revPBE+D3 run on η-carbide-type Ti4Ni2O finished: spin magnetic moment of Ni = 0.07 Bohr magnetons